compound; case; method; remark; result
intermediate in the aqueous oxidation of the Si-C bond of Si(OH)3-CH3 (a cluster model of a low-k organosilicate) by HO2⁻; "3 further explicit waters, etchant at 1 mol/L, multistep oxidation; at this point: adduct"; B3LYP-D4/C-PCM; -; distance between the central Si and the leaving C 1.885 Å
gaseous SiMe2(NCO); name: (isocyanato)dimethylsilicon; ωB97X-D3(BJ); -; "distance between the central Si atom and a coordinating C atom 1.872 Å; Si-N internuclear distance 1.732 Å; angle C-Si-C 112 degrees; carbon–silicon–nitrogen angle 108 degrees"
first transition state in the aqueous cleavage of the Si-C bond of Si(OH)3-CH=CH2 (a cluster model of a low-k film, as made or after a plasma) by OH⁻; "3 further explicit waters, etchant at 1 mol/L, associative path; at this point: Si-O forms"; B3LYP-D4/C-PCM; -; "distance between the central Si and the leaving C 1.860 Å; imaginary-mode frequency ν_i (magnitude) 191 cm-1; d(Si–O) of the forming bond 2.318 Å; forming bond–leaving group bond angle 82 degrees"
first intermediate in the aqueous cleavage of the Si-C bond of Si(OH)3-C(SiH3)3 (a cluster model of SiC or SiCO) by HF2⁻; "3 further explicit waters, etchant at 1 mol/L, associative path; at this point: adduct"; B3LYP-D4/C-PCM; -; "distance between the central Si and the leaving C 1.907 Å; d(Si–F) of the new bond 1.769 Å; angle between the newly formed bond and the leaving-group bond 91 degrees"
gaseous SiMe(NMe2)2⁺; singlet, cation of: bis(dimethylamido)(methyl)silicon; ωB97X-D3(BJ); -; "distance between the central Si atom and a coordinating C atom 1.833 Å; distance between the central Si atom and a coordinating N atom 1.656 Å; θ_min(C–Si–N) 119 degrees; widest C–Si–N angle 121 degrees; angle N-Si-N 121 degrees"
gaseous SiMeCl⁺; doublet, cation of: chloro(methyl)silicon; ωB97X-D3(BJ); -; "Si-C internuclear distance 1.849 Å; Si-Cl internuclear distance 1.965 Å; carbon–silicon–chlorine angle 119 degrees"
transition state of the gas-phase ligand exchange Ru(C2H5)Cp(CO)2 + Si2H6 → RuHCp(CO)2 + CH3CH2SiH2SiH3; singlet path; ωB97X-D3(BJ); -; "bond-forming Si···C distance 2.18 Å; Mayer bond order of the incipient Si···C bond 0.57"
second intermediate in the aqueous cleavage of the Si-C bond of Si(OH)3-C≡CH (a cluster model of a low-k film, as made or after a plasma) by HF2⁻; "3 further explicit waters, etchant at 1 mol/L, associative path; at this point: with the bond broken and a new group on the center"; B3LYP-D4/C-PCM; -; "distance between the central Si and the leaving C 3.790 Å; d(Si–F) of the new bond 1.618 Å; angle between the newly formed bond and the leaving-group bond 116 degrees"
product complex of the gas-phase ligand exchange Si(CH3)3(N(CH3)2) + Zn(C2H5)2 → Si(CH2CH3)(CH3)2(N(CH3)2) + Zn(C2H5)(CH3); singlet; ωB97X-D3(BJ); -; "length of the Si–C bond that is cleaved in the reaction 4.37 Å; Si-C MBO (bond broken on reaction) 0.00; length of the Zn–C bond that is cleaved in the reaction 3.16 Å; Zn-C MBO (bond broken on reaction) 0.04; separation of the silicon and carbon atoms between which the reaction forms a bond 1.87 Å; Si–C Mayer BO (bond made in the reaction) 1.10"
gaseous SiMe2Cl2⁻; doublet, anion of: dichlorodimethylsilane; ωB97X-D3(BJ); the ion is at best metastable; "distance between the central Si atom and a coordinating C atom 1.895 Å; distance between the central Si atom and a coordinating Cl atom 2.327 Å; angle C-Si-C 108 degrees; carbon–silicon–chlorine angle 96 degrees; angle Cl-Si-Cl 160 degrees"
the intermediate in the aqueous cleavage of the Si-C bond of SiF3-CH3 (a cluster model of a low-k organosilicate) by HF; "3 further explicit waters, etchant at 1 mol/L, associative path; at this point: adduct"; B3LYP-D4/C-PCM; -; distance between the central Si and the leaving C 1.856 Å
gaseous Si(CH2SiMe3)F3⁺; doublet, cation of: trifluoro(trimethylsilylmethyl)silane; ωB97X-D3(BJ); -; "distance between the central Si atom and a coordinating C atom 1.844 Å; shortest centre–ligand Si–F bond distance 1.566 Å; longest centre–ligand distance r_max(Si–F) 1.587 Å; smallest C-Si-F angle (at the central atom) 108 degrees; largest C-Si-F angle (at the central atom) 112 degrees; smallest F-Si-F angle (at the central atom) 108 degrees"
gaseous Si(CF3)F; name: fluoro(trifluoromethyl)silicon; ωB97X-D3(BJ); -; "Si-C internuclear distance 1.986 Å; distance between the central Si atom and a coordinating F atom 1.606 Å; carbon–silicon–fluorine angle 95 degrees"
gaseous SiEt(NMe2)3; -; PBE0-D3(BJ); -; "Si-C bond length (central atom to ligand) 1.876 Å; Si-N bond length (central atom to ligand) 1.727 Å; intrinsic atomic orbital (IAO) charge of the central Si atom 1.41 e; atoms-in-molecules (AIM) charge of the central Si atom 3.07 e"
gaseous SiMeF3; name: trifluoro(methyl)silane; ωB97X-D3(BJ); -; "Si-C internuclear distance 1.831 Å; distance between the central Si atom and a coordinating F atom 1.585 Å; carbon–silicon–fluorine angle 112 degrees; angle F-Si-F 107 degrees"
first transition state in the aqueous cleavage of the Si-C bond of Si(OH)3-C≡CH (a cluster model of a low-k film, as made or after a plasma) by OH⁻; "3 further explicit waters, etchant at 1 mol/L, associative path; at this point: Si-O forms and H transfer"; B3LYP-D4/C-PCM; -; "distance between the central Si and the leaving C 1.864 Å; imaginary-mode frequency ν_i (magnitude) 211 cm-1; d(Si–O) of the forming bond 2.365 Å; forming bond–leaving group bond angle 177 degrees"